Relaxed structures from a DFT study of randomly placed Ti atoms on Al sites in CuAl2 (I4/mcm); 11.9 per 100 lattice sites, or 18% of the Al sites

They can include metastable forms, forms that only their symmetry keeps from distorting, and reference structures, such as a clean host or a free molecule. Many lattices were held, and may come from another functional. Learned potentials proposed many of the starting structures, and made any amorphous part.

A periodic cell (115 Al, 70 Cu and 25 Ti atoms), relaxed in PBEsol with the lattice free:
210
Lattice="-11.8647 -5.9051 4.8059 -6.0983 12.0857 -4.8777 -2.9373 -8.9544 -12.061" pbc="T T T"
Cu -8.928 3.2 -15.762
Al -9.963 1.254 -14.609
Ti -8.254 -0.814 -14.499
Cu -11.915 0.202 -13.349
Cu -8.867 3.066 -13.3
Cu -9.093 -2.957 -13.245
Al -7.099 -1.968 -12.162
Al -7.975 1.026 -12.172
Al -10.936 2.296 -12.194
Ti -3.763 -6.715 -12.065
Al -8.06 -5.054 -12.13
Ti -13.967 -4.926 -12.1
Al -5.127 -3.866 -12.1
Ti -16.932 -3.762 -12.117
Al -18.8 -1.779 -12.127
Al -12.871 -1.807 -12.096
Al -9.935 -0.888 -12.075
Al -13.976 1.279 -12.134
Ti -9.907 5.18 -12.091
Al -11.124 -3.917 -12.026
Ti -15.806 -0.706 -12.038
Cu -11.933 0.305 -10.965
Cu -8.817 -8.941 -10.901
Cu -11.81 -6.068 -10.859
Cu -17.919 -5.884 -10.902
Cu -5.966 -5.832 -10.9
Cu -9.038 -3.018 -10.87
Cu -14.821 -2.803 -10.869
Cu -6.113 -0.08 -10.87
Cu -8.923 2.97 -10.865
Al -6.753 -9.878 -9.871
Al -15.875 1.25 -9.854
Al -7.995 5.108 -9.855
Al -7.826 -6.881 -9.767
Al -15.765 -4.892 -9.794
Al -18.778 -3.85 -9.753
Al -16.942 -1.883 -9.752
Ti -12.769 -9.59 -9.661
Al -17.141 -7.949 -9.706
Al -13.922 -6.817 -9.735
Al -7.057 -3.955 -9.686
Ti -11.139 -1.948 -9.703
Al -13.985 -0.715 -9.746
Al -6.862 2.1 -9.734
Al -10.904 4.218 -9.686
Al -9.852 -10.815 -9.576
Al -10.669 -7.917 -9.625
Ti -4.875 -7.851 -9.636
Al -3.913 -5.092 -9.603
Al -9.894 -5.001 -9.607
Al -12.93 -4.101 -9.62
Al -5.122 -2.099 -9.601
Al -8.156 -1.026 -9.626
Al -19.973 -0.78 -9.616
Al -9.928 0.983 -9.626
Al -12.849 2.31 -9.647
Cu -15.046 -8.8 -8.518
Cu -17.844 -5.899 -8.51
Cu -14.794 -2.825 -8.5
Cu -6.019 -0.006 -8.525
Cu -17.868 0.196 -8.528
Cu -12.05 0.249 -8.516
Cu -8.937 3.104 -8.499
Cu -14.899 3.221 -8.472
Cu -6.068 6.196 -8.545
Cu -11.785 -11.796 -8.44
Cu -8.63 -8.798 -8.437
Cu -11.835 -6.014 -8.426
Cu -5.951 -5.794 -8.411
Cu -9.016 -3.026 -8.425
Al -16.77 -4.01 -7.359
Al -8.048 7.147 -7.408
Al -13.662 -10.674 -7.308
Al -13.073 -7.871 -7.335
Ti -18.591 -2.062 -7.326
Al -6.989 -2.025 -7.294
Ti -9.96 -0.862 -7.321
Al -3.985 -0.87 -7.283
Al -15.909 -0.839 -7.29
Al -7.968 1.021 -7.316
Al -14.09 1.122 -7.293
Al -10.988 2.187 -7.264
Al -16.985 2.281 -7.345
Al -6.976 4.145 -7.326
Al -12.794 4.179 -7.299
Al -6.939 10.099 -7.29
Ti -10.96 -9.543 -7.248
Al -6.64 -7.825 -7.221
Al -16.024 -6.985 -7.212
Al -9.738 -6.855 -7.226
Ti -14.097 -5.114 -7.21
Al -7.925 -4.927 -7.203
Al -4.923 -3.854 -7.222
Al -11.1 -3.781 -7.239
Al -12.862 -1.835 -7.178
Ti -5.23 2.111 -7.238
Al -9.918 5.142 -7.207
Cu -11.845 -6.046 -6.063
Cu -14.99 -2.829 -6.128
Cu -2.934 -2.833 -6.053
Cu -6.038 -0.067 -6.081
Cu -12.044 0.235 -6.079
Cu -17.871 0.25 -6.129
Cu -8.935 3.027 -6.099
Cu -14.887 3.316 -6.118
Cu -6.153 6.105 -6.127
Cu -11.996 6.249 -6.089
Cu -8.977 9.111 -6.052
Cu -11.855 -11.833 -6.007
Cu -14.97 -8.936 -6.043
Cu -8.667 -8.766 -5.996
Cu -5.855 -5.804 -5.972
Cu -8.9 -2.969 -6.016
Ti -12.911 -3.867 -4.959
Ti -18.615 2.595 -4.961
Al -12.745 -9.778 -4.871
Al -13.935 -6.757 -4.878
Al -3.711 -4.963 -4.86
Al -15.83 -4.889 -4.875
Al -9.961 -4.879 -4.864
Ti -11.042 -1.937 -4.914
Al -16.991 -1.829 -4.911
Al -8.14 -0.881 -4.913
Ti -14.236 -0.639 -4.895
Al -10.005 1.004 -4.904
Al -4.066 1.073 -4.923
Al -16.006 1.378 -4.899
Al -13.05 2.078 -4.851
Ti -11.149 3.99 -4.932
Ti -5.176 3.962 -4.92
Al -9.928 7.013 -4.9
Al -10.794 -7.957 -4.829
Al -7.874 -6.742 -4.766
Al -6.86 -3.828 -4.799
Al -4.902 -1.961 -4.83
Al -2.037 -0.812 -4.781
Al -8.104 4.973 -4.804
Al -13.908 5.241 -4.818
Al -7.042 8.055 -4.805
Al -6.969 1.967 -4.746
Cu -14.808 -8.823 -3.693
Cu -15.009 -2.863 -3.718
Cu -6.032 -0.096 -3.682
Cu -9.036 2.908 -3.671
Cu -3.026 2.999 -3.657
Cu -6.167 6.012 -3.672
Cu -11.918 6.178 -3.652
Cu -11.889 -5.946 -3.632
Cu -5.815 -5.83 -3.598
Cu -8.882 -2.9 -3.588
Cu -2.876 -2.881 -3.61
Cu -12.04 0.177 -3.622
Cu -14.858 3.242 -3.645
Cu -9.07 8.988 -3.645
Al -12.991 -1.908 -2.689
Al -11.049 -3.812 -2.564
Al -12.773 -7.936 -2.451
Al -9.805 -6.793 -2.486
Al -13.943 -4.862 -2.486
Al -16.005 -0.926 -2.492
Ti -8.258 0.676 -2.475
Al -14.136 1.019 -2.52
Al -5.096 2.019 -2.487
Al -17.05 2.303 -2.47
Al -9.943 4.945 -2.476
Al -4.228 4.997 -2.501
Al -13.753 -10.816 -2.399
Al -7.915 -4.915 -2.439
Al -4.902 -3.828 -2.414
Al -6.905 -2.047 -2.352
Al -10.26 -1.101 -2.387
Al -2.051 1.031 -2.356
Al -11.034 2.137 -2.399
Ti -7.027 3.951 -2.399
Al -12.812 4.137 -2.368
Al -8.098 6.955 -2.43
Al -11.17 8.297 -2.432
Al -3.94 -0.927 -2.312
Al -15.81 5.194 -2.298
Al -13.962 7.131 -2.267
Cu -14.869 -2.881 -1.299
Cu -5.987 -0.071 -1.26
Cu -14.973 3.032 -1.291
Cu -3.028 3.113 -1.268
Cu -11.847 6.182 -1.253
Cu -11.848 -5.852 -1.235
Cu -9.034 -2.944 -1.197
Cu -12.145 0.081 -1.225
Cu -8.983 2.897 -1.201
Al -6.919 1.929 -0.198
Al -12.889 -3.841 -0.06
Al -14.168 -0.846 -0.051
Ti -3.817 0.946 -0.117
Al -12.988 2.214 -0.062
Ti -17.063 4.082 -0.052
Al -9.846 -4.914 0.04
Ti -5.154 -2.262 0.007
Al -8.021 -0.879 0.042
Al -1.918 -0.893 0.01
Al -9.989 0.942 -0.028
Al -16.09 1.146 -0.045
Al -10.584 -7.643 0.058
Al -7.13 -4.058 0.097
Al -11.01 -1.884 0.139
Cu -11.83 -5.79 1.198
Cu -8.985 -2.894 1.232
Cu -12.137 0.142 1.157
Al -12.874 -1.922 2.371
Al -10.929 -3.722 2.496
Cu -11.796 -5.83 3.549

A periodic cell (115 Al, 70 Cu and 25 Ti atoms), relaxed in PBEsol with the lattice free:
210
Lattice="-3.0073 -3.0535 -12.0599 -2.9426 -14.9742 2.3228 -15.0319 3.0713 2.4064" pbc="T T T"
Cu -9.006 -3.082 -10.855
Cu -6.085 -6.09 -10.816
Cu -2.985 -3.192 -10.849
Al -6.911 -16.14 -9.736
Ti -5.1 -14.122 -9.748
Al -8.058 -13.077 -9.728
Ti -11.115 -8.154 -9.669
Al -3.95 -5.203 -9.671
Al -10.108 -5.021 -9.662
Al -12.937 -3.863 -9.683
Al -6.979 -3.932 -9.719
Al -5.024 -2.175 -9.656
Al -13.84 -1.109 -9.739
Al -9.92 -11.094 -9.647
Al -6.939 -9.982 -9.612
Al -5.081 -8.069 -9.642
Al -8.168 -6.943 -9.596
Ti -11.065 -1.997 -9.561
Cu -8.893 -15.114 -8.535
Cu -6.114 -12.056 -8.49
Cu -11.926 -12.039 -8.549
Cu -14.989 -8.923 -8.497
Cu -18.079 -5.932 -8.488
Cu -2.873 -3.084 -8.476
Cu -15.069 -3.016 -8.525
Cu -8.935 -9.036 -8.376
Cu -12.065 -5.988 -8.429
Cu -6.079 -5.895 -8.445
Cu -8.97 -3.1 -8.43
Al -6.858 -14.185 -7.383
Al -9.93 -13.114 -7.362
Al -16.051 -12.83 -7.395
Al -11.055 -9.948 -7.357
Al -10.971 -16.025 -7.265
Ti -18.717 -14.226 -7.306
Al -12.818 -14.036 -7.342
Ti -14.076 -11.079 -7.33
Ti -17.132 -9.83 -7.279
Al -12.943 -8.053 -7.329
Al -10.05 -7.032 -7.279
Ti -15.794 -6.718 -7.257
Al -17.049 -3.97 -7.319
Al -11.064 -3.836 -7.271
Ti -12.955 -1.942 -7.313
Al -15.912 -0.991 -7.285
Ti -9.918 -0.861 -7.345
Al -8.062 -11.109 -7.231
Ti -5.229 -9.852 -7.238
Al -19.046 -7.993 -7.206
Al -7.018 -7.845 -7.164
Al -4.15 -7.021 -7.216
Al -8.138 -5.031 -7.196
Al -13.898 -4.772 -7.228
Al -4.714 -4.164 -7.238
Ti -6.739 -2.392 -7.205
Cu -14.97 -14.726 -6.171
Cu -8.86 -15.139 -6.139
Cu -6.086 -12.179 -6.105
Cu -17.994 -11.962 -6.08
Cu -11.835 -11.933 -6.142
Cu -14.88 -8.934 -6.101
Cu -18.107 -5.883 -6.097
Cu -15.086 -2.971 -6.05
Cu -8.977 -9.052 -5.999
Cu -12.014 -5.959 -6.038
Cu -6.088 -5.778 -6
Cu -2.824 -3.111 -5.998
Cu -9.05 -2.989 -5.996
Al -6.836 -16.109 -4.952
Al -19.953 -12.993 -5.038
Al -13.848 -12.819 -4.978
Ti -3.978 -11.074 -4.989
Al -15.89 -10.912 -5.01
Al -12.906 -9.937 -4.984
Al -18.961 -9.774 -4.97
Ti -16.988 -7.914 -4.952
Al -11.153 -1.849 -4.959
Al -8.012 -0.902 -5.042
Al -4.966 -14.087 -4.942
Al -17.019 -14.001 -4.911
Al -8.065 -13.107 -4.898
Al -6.868 -10.127 -4.892
Al -14.119 -6.901 -4.899
Al -16.059 -5.065 -4.878
Al -10.007 -5.051 -4.866
Al -17.113 -2.117 -4.872
Al -13.977 -0.955 -4.883
Ti -10.879 -14.016 -4.838
Al -9.843 -11.127 -4.826
Al -10.963 -8.004 -4.797
Ti -5.219 -8.011 -4.822
Al -8.053 -6.878 -4.783
Al -12.989 -3.789 -4.803
Al -4.938 -2.156 -4.828
Al -15.923 1.006 -4.838
Al -7.015 -3.768 -4.688
Al -4.037 -5.025 -4.628
Cu -8.784 -15.155 -3.719
Cu -14.934 -14.729 -3.736
Cu -6.004 -12.123 -3.681
Cu -17.912 -11.921 -3.713
Cu -11.931 -11.829 -3.699
Cu -3.036 -8.976 -3.667
Cu -14.895 -8.931 -3.676
Cu -12.073 -5.985 -3.677
Cu -18.096 -5.86 -3.676
Cu -9.237 -2.976 -3.659
Cu -8.853 -8.964 -3.645
Cu -6.123 -5.829 -3.563
Cu -15.128 -3.065 -3.648
Cu -2.901 -3.023 -3.599
Cu -11.926 0.184 -3.648
Al -12.755 -13.937 -2.604
Al -3.877 -12.938 -2.576
Al -5.045 -9.947 -2.572
Al -16.967 -9.826 -2.585
Al -4.931 -15.965 -2.511
Ti -9.84 -12.94 -2.475
Al -15.872 -12.767 -2.512
Al -13.917 -10.867 -2.486
Al -10.884 -9.915 -2.465
Al -12.916 -8.044 -2.47
Al -16.121 -6.966 -2.519
Al -4.081 -6.919 -2.472
Al -14.115 -5.031 -2.455
Ti -12.949 -1.993 -2.495
Al -7.374 -1.79 -2.495
Al -6.921 -14.052 -2.447
Al -7.939 -11.023 -2.439
Al -6.85 -7.976 -2.424
Al -9.974 -6.907 -2.421
Al -2.077 -5.083 -2.377
Al -11.122 -4.028 -2.351
Al -17.207 -3.901 -2.422
Al -15.836 -0.984 -2.438
Al -10.089 -0.98 -2.396
Al -3.92 -0.996 -2.356
Al -13.98 1.008 -2.421
Al -8.104 -4.961 -2.33
Ti -5.322 -3.581 -2.326
Cu -8.881 -15.088 -1.321
Cu -5.851 -11.988 -1.295
Cu -17.946 -11.944 -1.304
Cu -11.97 -11.831 -1.302
Cu -14.963 -8.929 -1.28
Cu -8.885 -8.937 -1.27
Cu -3.09 -8.893 -1.267
Cu -12.096 -6.057 -1.25
Cu -6.003 -0.108 -1.259
Cu -5.995 -5.878 -1.166
Cu -15.105 -3.038 -1.222
Cu -9.124 -3.016 -1.213
Cu -2.98 -3.017 -1.192
Cu -11.996 0.11 -1.202
Ti -11.121 -14.037 -0.169
Al -4.981 -14.082 -0.093
Al -8.046 -12.99 -0.05
Al -13.954 -12.831 -0.116
Al -15.904 -10.951 -0.114
Al -3.788 -10.978 -0.066
Al -6.823 -9.932 -0.07
Al -17.065 -7.883 -0.08
Al -14.167 -6.892 -0.068
Al -3.975 -4.996 -0.054
Al -12.994 -3.923 -0.114
Al -14.036 -0.999 -0.088
Al -9.884 1.066 -0.067
Al -9.897 -11.105 -0.037
Al -12.908 -9.816 -0.011
Al -10.984 -8 -0.034
Al -5.035 -7.909 -0.021
Al -7.901 -6.953 0.042
Al -2.047 -6.945 -0.039
Ti -9.914 -5.185 0.002
Al -16.048 -5.015 -0.008
Al -1.004 -3.978 -0.02
Al -11.107 -2.04 -0.034
Al -5.065 -2.022 0.028
Al -1.986 -1.049 0.011
Ti -8.115 -0.877 -0.002
Al -15.903 0.962 0
Al -7.073 -3.906 0.059
Cu -5.851 -12.006 1.061
Cu -17.933 -11.882 1.106
Cu -12.028 -11.87 1.089
Cu -8.908 -9.02 1.084
Cu -15.012 -8.933 1.095
Cu -12.144 -5.933 1.135
Cu -12.043 -0.021 1.15
Cu -3.072 -8.9 1.166
Cu -15.008 -2.973 1.176
Cu -9.118 -2.955 1.214
Cu -5.922 -5.947 1.266
Ti -6.83 -14.102 2.27
Al -9.992 -13.083 2.256
Ti -7.984 -11.149 2.261
Ti -11.068 -9.789 2.286
Al -10.067 -7.028 2.314
Ti -15.985 -6.824 2.348
Al -15.83 -12.838 2.355
Al -13.989 -10.91 2.363
Al -16.957 -9.878 2.419
Al -11.041 -3.961 2.354
Al -12.959 -2.056 2.388
Al -14.059 0.971 2.361
Al -13.026 -7.894 2.469
Al -14.028 -4.913 2.552
Cu -17.92 -11.976 3.494
Cu -11.921 -11.86 3.493
Cu -15.022 -8.931 3.527

A periodic cell (115 Al, 70 Cu and 25 Ti atoms), relaxed in PBEsol with the lattice free:
210
Lattice="11.9555 -5.9947 -0.0121 -3.0345 -9.059 12.0505 -2.9972 -9.0335 -12.0221" pbc="T T T"
Cu -2.896 -9.064 -10.816
Al 6.991 -14.1 -9.742
Al 4.006 -12.944 -9.628
Al 2.08 -11.046 -9.591
Al -0.968 -10.021 -9.447
Cu 8.894 -15.013 -8.42
Cu 2.947 -14.864 -8.422
Cu 6.018 -12.177 -8.375
Cu 0.006 -12.123 -8.435
Cu 2.97 -8.979 -8.416
Al 6.887 -10.048 -7.252
Al 6.91 -16.097 -7.152
Al 5.013 -14.149 -7.151
Al -1.169 -14.047 -7.205
Al 1.991 -12.877 -7.151
Ti -2.16 -11.215 -7.221
Al 3.913 -10.99 -7.208
Ti 0.885 -9.983 -7.223
Al 8.062 -13.007 -7.098
Ti -0.93 -8.116 -7.139
Cu 2.832 -14.993 -6.065
Cu 5.812 -18.104 -6.003
Cu 8.909 -15.112 -6.016
Cu -0.062 -12.146 -5.967
Cu 5.876 -11.99 -6.016
Cu 3.011 -9.01 -5.981
Cu 0.152 -5.963 -5.97
Al -2.242 -12.997 -4.906
Al -0.966 -10.04 -4.901
Ti -2.063 -6.922 -4.904
Al -0.978 -4.023 -4.88
Al 6.768 -20.096 -4.849
Al 1.918 -17.013 -4.815
Al 7.79 -17.031 -4.816
Ti 4.96 -15.933 -4.79
Al 0.781 -14.154 -4.78
Ti 6.815 -14.126 -4.808
Al 3.952 -13.041 -4.846
Ti 8.054 -11.163 -4.797
Al 1.904 -11.127 -4.775
Al 5.05 -9.936 -4.806
Al 0.858 -8.166 -4.823
Al -1.141 -16.029 -4.734
Al 6.992 -8.117 -4.704
Al 4.007 -7.068 -4.709
Cu 2.834 -14.935 -3.652
Cu 9.102 -8.984 -3.658
Cu -3.2 -15.013 -3.58
Cu -0.242 -12.131 -3.573
Cu 5.872 -11.926 -3.594
Cu -2.938 -9.083 -3.613
Cu 2.944 -9.144 -3.624
Cu 0.147 -5.999 -3.612
Cu 5.778 -18.112 -3.55
Al 7.984 -13.049 -2.579
Al 5.016 -14.028 -2.522
Al 9.941 -11.132 -2.52
Al -0.939 -8.008 -2.485
Al 11.034 -7.976 -2.457
Al 4.964 -20.144 -2.372
Al 3.767 -16.996 -2.427
Al -5.159 -16.07 -2.411
Ti 6.881 -15.981 -2.411
Al -1.209 -14.167 -2.352
Al 1.858 -12.971 -2.408
Al -4.127 -12.916 -2.39
Al -2.137 -11.076 -2.356
Al 3.842 -11.1 -2.392
Al 7.149 -9.974 -2.428
Ti 5.092 -8.237 -2.403
Al 2.016 -7.255 -2.401
Ti 8.212 -6.855 -2.398
Ti 3.802 -5.221 -2.429
Al 0.951 -3.941 -2.432
Al 1.863 -19.021 -2.343
Al -2.073 -17.021 -2.319
Ti 0.804 -15.989 -2.333
Ti 0.868 -10.08 -2.311
Cu 2.985 -21.058 -1.15
Cu -0.115 -18.07 -1.187
Cu 3.034 -14.899 -1.25
Cu 6.022 -11.963 -1.239
Cu -2.91 -8.999 -1.196
Cu 9.136 -9.048 -1.233
Cu 6.016 -6.097 -1.181
Cu 0.065 -6.018 -1.228
Cu 2.922 -3.012 -1.209
Cu 5.764 -18.017 -1.133
Cu -3.286 -14.95 -1.135
Cu -0.164 -12.219 -1.136
Cu 3 -9.152 -1.12
Al 5.022 -3.981 -0.196
Al 6.996 -14.059 -0.095
Al 6.985 -8.104 -0.075
Al 3.981 -7.01 -0.078
Al 8.092 -5.103 -0.06
Ti 5.331 -21.805 -0.003
Al 0.902 -20.099 -0.013
Al -2.09 -19.022 -0.015
Ti 2.089 -17.134 -0.047
Al 7.904 -16.963 0.003
Al 5.028 -15.92 -0.028
Al 4.006 -12.978 -0.01
Al 1.986 -11.156 0.038
Al 8.055 -11.021 0.042
Al -0.938 -10.104 0.02
Al 5.093 -9.927 0.042
Al 0.887 -8.194 -0.039
Al -2.026 -6.963 -0.025
Al 10.02 -6.936 -0.046
Al 2.1 -5.057 0.013
Al -0.89 -4.018 -0.016
Al 1 -2.048 0.035
Al 3.889 -19.14 0.129
Al -3.944 -17.038 0.066
Ti -1.083 -15.967 0.059
Al 1.014 -14.255 0.064
Al -2.161 -13.017 0.124
Al 6.989 -19.758 0.199
Cu 5.989 -12.045 1.135
Cu 2.981 -21.208 1.215
Cu -0.101 -18.094 1.22
Cu 3.103 -15.02 1.199
Cu -2.948 -9.03 1.2
Cu 2.96 -9.003 1.236
Cu 9.05 -8.947 1.152
Cu 0.03 -6.043 1.154
Cu 5.998 -5.944 1.203
Cu 3.059 -2.964 1.198
Cu 5.938 -17.894 1.285
Cu -3.117 -14.991 1.333
Cu 0.005 -12.174 1.26
Al 0.996 -16.161 2.299
Al 9.847 -11.039 2.331
Al -0.921 -8.114 2.338
Al 3.969 -5.012 2.333
Al 4.94 -20.166 2.425
Ti 1.961 -19.148 2.418
Al 3.821 -17.157 2.363
Al -0.921 -14.236 2.437
Al 2.195 -12.978 2.387
Al 7.948 -13.005 2.373
Al -2.019 -11.092 2.445
Al 0.937 -10.042 2.411
Ti 6.838 -9.858 2.356
Al 7.976 -6.975 2.366
Al 2.001 -6.949 2.36
Al 0.903 -3.955 2.435
Al -2.135 -17.122 2.471
Al -5.121 -16.045 2.513
Al 5.079 -14.067 2.498
Al 4.018 -10.957 2.493
Al 11.003 -8.017 2.454
Al 4.947 -7.946 2.478
Al 6.999 -15.98 2.565
Al -3.947 -12.915 2.581
Cu 5.893 -18.128 3.612
Cu 2.955 -15.107 3.578
Cu 0.13 -12.129 3.61
Cu 5.946 -12.009 3.588
Cu -2.895 -9.011 3.613
Cu 8.922 -8.969 3.572
Cu 2.867 -8.892 3.619
Cu -0.105 -6.102 3.553
Cu -3.034 -15.013 3.684
Al 1.986 -17.174 4.737
Al 6.907 -7.97 4.742
Ti 8.159 -17.217 4.846
Al 5.027 -16.01 4.761
Al 0.992 -14.19 4.797
Ti 6.907 -14.081 4.791
Al -1.844 -13.108 4.85
Ti 3.796 -12.957 4.829
Al 7.874 -11.015 4.776
Al 2.069 -10.92 4.801
Al -0.976 -10.164 4.841
Al 0.792 -8.117 4.818
Al -2.18 -6.93 4.837
Al 3.84 -6.885 4.777
Ti -1.03 -4.03 4.796
Al 6.882 -20.14 4.898
Al -1.037 -16.11 4.877
Ti 4.994 -9.908 4.887
Cu 5.874 -18.051 5.991
Cu 2.968 -15.196 6.012
Cu 0.175 -12.111 6.023
Cu -2.935 -9.049 6.038
Cu 2.866 -8.908 6.027
Cu -0.117 -6.122 6.024
Cu 5.92 -12.016 6.067
Al 6.914 -15.978 7.134
Al -0.839 -14.143 7.236
Al 5.034 -14.106 7.238
Al 7.93 -13.051 7.204
Al -2.1 -11.148 7.192
Al 3.839 -11.101 7.224
Al 6.782 -9.903 7.217
Al 0.887 -10.024 7.27
Al -0.981 -8.09 7.276
Al 2.075 -13.102 7.391
Cu 3.004 -15.161 8.43
Cu -0.107 -12.061 8.39
Cu -2.989 -9.072 8.437
Cu 2.896 -9.033 8.383
Cu 5.942 -11.94 8.453
Ti 2.046 -11.203 9.629
Al -0.913 -10.029 9.613
Al 7.029 -13.932 9.705
Ti 3.899 -13.011 9.663
Cu -2.914 -9.082 10.859
